Calculated properties

F6 Hg3 S2 V1 (C2/m, no. 12) | r2SCAN+U+rVV10 | site-resolved magnetic moment (V): 0.77 Bohr magnetons
Cu2 In1 Mg1 S4 (I-42m, no. 121) | r2SCAN | site-resolved magnetic moment (Cu): 0.14 Bohr magnetons | site-resolved magnetic moment (S): 0.04 Bohr magnetons
Ru2 Zn1 Zr1 (P4/mmm, no. 123) | r2SCAN | site-resolved magnetic moment (Zr): -0.05 Bohr magnetons | site-resolved magnetic moment (Ru): 0.31 Bohr magnetons
YFePd6 (P4/mmm) | r2SCAN | site-resolved magnetic moment (Y): -0.03 Bohr magnetons | site-resolved magnetic moment (Fe): 3.61 Bohr magnetons
MnRuP (P-62m) | r2SCAN | site-resolved magnetic moment (Mn): 3.75 Bohr magnetons | site-resolved magnetic moment (Ru): 0.26 Bohr magnetons
Mn1 O7 Si2 Yb1 (C2, no. 5) | r2SCAN+U | site-resolved magnetic moment (Yb): 0.94 Bohr magnetons | site-resolved magnetic moment (Mn): 3.36 Bohr magnetons
F6 K2 Rb1 V1 (P21/c, no. 14) | r2SCAN+U | site-resolved magnetic moment (V): 1.54 Bohr magnetons
Co1 Cr2 Te4 (C2/m, no. 12) | r2SCAN | site-resolved magnetic moment (Co): 1.54 Bohr magnetons | site-resolved magnetic moment (Cr): 3.21 Bohr magnetons
C24H28EuLiN8S4 (C2, no. 5) | r2SCAN+rVV10 | site-resolved magnetic moment (Eu): 6.23 Bohr magnetons
Ac1 Co3 F12 K2 (R-3, no. 148) | r2SCAN+U | site-resolved magnetic moment (Co): 2.83 Bohr magnetons
Br6 Ca1 Na1 Np1 (P-31c, no. 163) | r2SCAN+rVV10 | site-resolved magnetic moment (Np): 3.75 Bohr magnetons
C18H18CuN8O16 (P-1, no. 2) | r2SCAN+rVV10 | site-resolved magnetic moment (Cu): 0.68 Bohr magnetons
Al2 Mo1 V5 (P-4m2, no. 115) | r2SCAN | site-resolved magnetic moment (Mo): -0.08 Bohr magnetons
LaYIn4 (Imm2) | r2SCAN | site-resolved magnetic moment (La): 0.10 Bohr magnetons | site-resolved magnetic moment (Y): 0.13 Bohr magnetons
Am1 Cs2 I6 Na1 (Fm-3m, no. 225) | r2SCAN+rVV10 | site-resolved magnetic moment (Am): 6.00 Bohr magnetons | site-resolved magnetic moment (I): -0.03 Bohr magnetons
Cr1 Cu1 Rh1 Se4 (Imma, no. 74) | r2SCAN | site-resolved magnetic moment (Cu): -0.11 Bohr magnetons | site-resolved magnetic moment (Cr): 2.81 Bohr magnetons | site-resolved magnetic moment (Rh): -0.04 Bohr magnetons
Co4 Mn1 Ti1 (F-43m, no. 216) | r2SCAN | site-resolved magnetic moment (Ti): -0.78 Bohr magnetons | site-resolved magnetic moment (Mn): 3.72 Bohr magnetons | site-resolved magnetic moment (Co): 1.75 Bohr magnetons
Ge1 Ni1 Pt6 (Fmmm, no. 69) | r2SCAN | site-resolved magnetic moment (Ni): 0.80 Bohr magnetons
Cr2 Ga1 Se8 V2 (Imm2, no. 44) | r2SCAN | site-resolved magnetic moment (Cr): 2.86 Bohr magnetons | site-resolved magnetic moment (V): 1.70 Bohr magnetons
Ca1 Co1 O10 Si4 (Ccce, no. 68) | r2SCAN+U | site-resolved magnetic moment (Co): 2.56 Bohr magnetons
Na2 Np2 S6 U1 (C2/m, no. 12) | r2SCAN+rVV10 | site-resolved magnetic moment (U): 2.07 Bohr magnetons | site-resolved magnetic moment (Np): 3.56 Bohr magnetons
Co1 Fe1 Pt1 (Imm2, no. 44) | r2SCAN | site-resolved magnetic moment (Fe): 3.18 Bohr magnetons | site-resolved magnetic moment (Co): 2.03 Bohr magnetons | site-resolved magnetic moment (Pt): 0.39 Bohr magnetons
As1 Ba4 Se3 (Pm-3m, no. 221) | r2SCAN+rVV10 | site-resolved magnetic moment (As): 0.63 Bohr magnetons
Ir1 Ni2 Zr1 (P4/mmm, no. 123) | r2SCAN | site-resolved magnetic moment (Zr): -0.05 Bohr magnetons | site-resolved magnetic moment (Ni): 0.25 Bohr magnetons | site-resolved magnetic moment (Ir): 0.08 Bohr magnetons